First-principles data

Calculations on a two-dimensional structure of ScSbTe3 (bilayer, 180° twist, Te above subsurface Te) with hybrid DFT (HSE06) (remark: doubtful: the step to a band edge, which was taken from another method's bands, may not hold here) yield a calculated smallest direct gap of 0.293 eV. Calculations on a two-dimensional structure of ordered AlTe0.5Se0.5 (bilayer, 180° twist, Se on top of Te) with HSE06@PBE yield a calculated smallest direct gap of 2.467 eV.